[PBE+D3] hexagonal lanthanum arsenide (space group #194), initial structure: wurtzite: shear modulus (Hill average) = 11.22 GPa, Young's modulus (Hill average) = 31.45 GPa, energy relative to the rocksalt structure = 276.9 meV/atom
[r2SCAN meta-GGA] rhombohedral CrAuO₂ (space group #166), pressure: 10 GPa: shear modulus (Hill average) = 60.01 GPa, Young's modulus (Hill average) = 165.6 GPa, elastic constant C11 = 325.1 GPa, elastic constant C12 = 132.4 GPa, elastic constant C13 = 172.5 GPa, elastic constant C33 = 521.4 GPa
[SevenNet-0 (machine-learned potential)] trigonal ScCu₂AlO₄ (space group #149): shear modulus (Hill average) = 52.96 GPa, Young's modulus (Hill average) = 140.8 GPa, elastic constant C11 = 197.9 GPa, elastic constant C12 = 66.67 GPa, elastic constant C13 = 90.91 GPa, elastic constant C33 = 432.4 GPa
[PET-OMat-S (machine-learned potential)] Cu2PbNP (space group P4/mmm): shear modulus (Hill average) = 16.73 GPa, Young's modulus (Hill average) = 47.01 GPa, elastic constant C11 = 213.2 GPa, elastic constant C12 = 107.9 GPa, elastic constant C13 = 43.26 GPa, elastic constant C33 = 70.84 GPa
[PBEsol+D3] wurtzite cadmium telluride: shear modulus (Hill average) = 13.31 GPa, Young's modulus (Hill average) = 36.43 GPa, elastic constant C11 = 65.03 GPa, elastic constant C12 = 39.67 GPa, elastic constant C13 = 32.92 GPa; vs experimental value: CdTe (F-43m): shear modulus 14.2 GPa, Young's modulus 38.1 GPa (literature aggregate value)
[SevenNet-0 (machine-learned potential)] MgCdZn2O4 (space group P3m1), P3m1 order with 30% unlike pairs: shear modulus (Hill average) = 32.62 GPa, Young's modulus (Hill average) = 89.33 GPa, elastic constant C11 = 156.7 GPa, elastic constant C12 = 90.59 GPa, elastic constant C13 = 86.43 GPa, elastic constant C33 = 189.3 GPa
[MACE-MPA-0 (machine-learned potential)] monoclinic AlGaPSb (space group #6): shear modulus (Hill average) = 32.63 GPa, Young's modulus (Hill average) = 84.02 GPa, Poisson's ratio (Hill average) = 0.287, Vickers hardness (empirical estimate) = 4.928 GPa, longitudinal speed of sound in a polycrystal = 5.118 km/s, transverse speed of sound in a polycrystal = 2.796 km/s
[DFT-LDA] CuAu-ordered InGaP2 (space group P-4m2): shear modulus (Hill average) = 42.67 GPa, Young's modulus (Hill average) = 108.5 GPa, elastic constant C11 = 143.4 GPa, elastic constant C12 = 32.76 GPa, elastic constant C13 = 60.11 GPa
[r2SCAN+D3(BJ)] rhombohedral AlBP₂ (space group #160): shear modulus (Hill average) = 78.52 GPa, Young's modulus (Hill average) = 190.7 GPa, elastic constant C11 = 207.6 GPa, elastic constant C12 = 47.45 GPa, elastic constant C13 = 51.96 GPa
[PET-OMat-S (machine-learned potential)] rhombohedral CdHg₆Se₃Te₄ (space group #160): shear modulus (Hill average) = 13.86 GPa, Young's modulus (Hill average) = 36.81 GPa, elastic constant C11 = 58.31 GPa, elastic constant C12 = 25.18 GPa, elastic constant C13 = 23.06 GPa, elastic constant C33 = 61.48 GPa
[DFT-LDA] orthorhombic ordered GeS₀.₅Se₀.₅ (space group #26): shear modulus (Hill average) = 29.22 GPa, Young's modulus (Hill average) = 71.60 GPa, Poisson's ratio (Hill average) = 0.225
[GGA-PBE] dhcp Mg (space group P63/mmc), started as P63/mmc: shear modulus (Hill average) = 20.09 GPa, Young's modulus (Hill average) = 50.84 GPa, elastic constant C11 = 62.35 GPa, elastic constant C12 = 21.84 GPa, elastic constant C13 = 22.17 GPa, elastic constant C33 = 67.87 GPa; vs experimental value: Mg (hcp, P63/mmc): shear modulus 16.5 GPa, Young's modulus 45 GPa (298 K)
[PET-OMAD-S (machine-learned potential)] rhombohedral NaMoSO (space group #160): shear modulus (Hill average) = 49.51 GPa, Young's modulus (Hill average) = 127.0 GPa, elastic constant C11 = 182.0 GPa, elastic constant C12 = 61.58 GPa, elastic constant C13 = 57.58 GPa, elastic constant C33 = 161.8 GPa
[PET-OMat-S (machine-learned potential)] δ-niobium dihydride: shear modulus (Hill average) = 74.40 GPa, Young's modulus (Hill average) = 197.8 GPa, elastic constant C11 = 272.6 GPa, elastic constant C12 = 153.2 GPa, elastic constant C44 = 86.18 GPa, Poisson's ratio (Hill average) = 0.329
[Stillinger-Weber (force field)] trigonal Cd₂HgS₂Se (space group #156): shear modulus (Hill average) = 31.69 GPa, Young's modulus (Hill average) = 80.83 GPa, elastic constant C11 = 106.2 GPa, elastic constant C12 = 39.12 GPa, elastic constant C13 = 35.20 GPa, elastic constant C33 = 108.0 GPa
[DFT-LDA] orthorhombic cadmium chloride (space group #58): shear modulus (Hill average) = 12.70 GPa, Young's modulus (Hill average) = 35.10 GPa, Poisson's ratio (Hill average) = 0.382, longitudinal speed of sound in a polycrystal = 3.884 km/s, transverse speed of sound in a polycrystal = 1.696 km/s
[SevenNet-0+D3(BJ) (machine-learned potential)] half-Heusler titanium nickel tin: shear modulus (Hill average) = 28.94 GPa, Young's modulus (Hill average) = 80.67 GPa, elastic constant C11 = 186.2 GPa, elastic constant C12 = 97.12 GPa, elastic constant C44 = 21.54 GPa, Poisson's ratio (Hill average) = 0.394; vs experimental value: shear modulus 67.5 GPa (half-Heusler, isotropic polycrystal, printed as c44, RUS), Young's modulus 171.6 GPa (half-Heusler, polycrystal, RUS), Poisson's ratio 0.271 (half-Heusler, polycrystal, hot-pressed)
[PET-OMat-S (machine-learned potential)] orthorhombic In₂GaNAs₂ (space group #44): shear modulus (Hill average) = 31.02 GPa, Young's modulus (Hill average) = 80.34 GPa
[EAM (force field)] rhombohedral Co₂PdNi₄ (space group #166): shear modulus (Hill average) = 68.46 GPa, Young's modulus (Hill average) = 181.6 GPa, elastic constant C11 = 285.2 GPa, elastic constant C12 = 126.7 GPa, elastic constant C13 = 108.0 GPa, elastic constant C33 = 311.4 GPa
[MACE-MPA-0 (machine-learned potential)] trigonal HgMg₃S₃Se (space group #156): shear modulus (Hill average) = 16.80 GPa, Young's modulus (Hill average) = 45.43 GPa, elastic constant C11 = 75.56 GPa, elastic constant C12 = 43.36 GPa, elastic constant C13 = 35.85 GPa, elastic constant C33 = 80.48 GPa
[MACE-MPA-0 (machine-learned potential)] tetragonal Th₂BiO₂I (space group #99): shear modulus (Hill average) = 36.29 GPa, Young's modulus (Hill average) = 88.81 GPa, elastic constant C11 = 128.3 GPa, elastic constant C12 = 70.33 GPa, elastic constant C13 = 41.07 GPa, elastic constant C33 = 40.24 GPa
[PET-OMat-S (machine-learned potential)] rhombohedral WSiC₂ (space group #160): shear modulus (Hill average) = 78.91 GPa, Young's modulus (Hill average) = 211.1 GPa, elastic constant C11 = 336.8 GPa, elastic constant C12 = 166.8 GPa, elastic constant C13 = 121.0 GPa, elastic constant C33 = 460.8 GPa
[PET-OMAD-S (machine-learned potential)] Ta2Rh (space group I4/mcm): shear modulus (Hill average) = 54.62 GPa, Young's modulus (Hill average) = 151.3 GPa, elastic constant C11 = 304.5 GPa, elastic constant C12 = 193.8 GPa, elastic constant C13 = 154.2 GPa, elastic constant C33 = 355.3 GPa
[PET-MAD-S 1.6 (machine-learned potential)] tetragonal Cs₂CuBiBr₆ (space group #123): shear modulus (Hill average) = 11.48 GPa, Young's modulus (Hill average) = 30.04 GPa, elastic constant C11 = 51.15 GPa, elastic constant C12 = 13.15 GPa, elastic constant C13 = 16.83 GPa, elastic constant C33 = 39.79 GPa
[MACE-MPA-0 (machine-learned potential)] trigonal AlCu₂InO₄ (space group #164): shear modulus (Hill average) = 42.74 GPa, Young's modulus (Hill average) = 115.6 GPa, elastic constant C11 = 172.8 GPa, elastic constant C12 = 81.48 GPa, elastic constant C13 = 87.90 GPa, elastic constant C33 = 378.4 GPa
[optB88-vdW] SiGe (space group P3m1): shear modulus (Hill average) = 55.56 GPa, Young's modulus (Hill average) = 132.1 GPa, elastic constant C11 = 152.3 GPa, elastic constant C12 = 34.94 GPa, elastic constant C13 = 25.94 GPa
[MACE-MPA-0 (machine-learned potential)] monoclinic CuCo₂BiO₄ (space group #12): shear modulus (Hill average) = 37.35 GPa, Young's modulus (Hill average) = 99.54 GPa, Poisson's ratio (Hill average) = 0.333, longitudinal speed of sound in a polycrystal = 4.385 km/s, transverse speed of sound in a polycrystal = 2.196 km/s, elastic Debye temperature = 318.7 K
[GGA-PBEsol] trigonal ZnSiPAs (space group #156): shear modulus (Hill average) = 35.92 GPa, Young's modulus (Hill average) = 92.84 GPa, elastic constant C11 = 129.9 GPa, elastic constant C12 = 67.75 GPa, elastic constant C13 = 28.89 GPa, elastic constant C33 = 159.8 GPa
[MACE-MPA-0 (machine-learned potential)] tetragonal Ba₃HfZr₂O₉ (space group #123): shear modulus (Hill average) = 89.05 GPa, Young's modulus (Hill average) = 223.7 GPa, Poisson's ratio (Hill average) = 0.256, longitudinal speed of sound in a polycrystal = 6.384 km/s, transverse speed of sound in a polycrystal = 3.656 km/s, elastic Debye temperature = 487.8 K
[EAM (force field)] trigonal FePt₅ (space group #164): shear modulus (Hill average) = 65.50 GPa, Young's modulus (Hill average) = 181.0 GPa, elastic constant C11 = 377.5 GPa, elastic constant C12 = 223.8 GPa, elastic constant C13 = 196.4 GPa, elastic constant C33 = 326.0 GPa
[SevenNet-0 (machine-learned potential)] orthorhombic RuNi₃Si₈ (space group #65): shear modulus (Hill average) = 14.78 GPa, Young's modulus (Hill average) = 42.81 GPa, Poisson's ratio (Hill average) = 0.449, longitudinal speed of sound in a polycrystal = 5.604 km/s, transverse speed of sound in a polycrystal = 1.713 km/s, elastic Debye temperature = 242.3 K
[GFN1-xTB (tight binding)] rhombohedral silicon carbide (space group #166): shear modulus (Hill average) = 124.9 GPa, Young's modulus (Hill average) = 309.2 GPa, elastic constant C11 = 381.8 GPa, elastic constant C12 = 105.6 GPa, elastic constant C13 = 84.96 GPa; vs experimental value: SiC (phase not stated): shear modulus 179 GPa (ceramic, 293 K, sintered), Young's modulus 450 GPa (bulk form)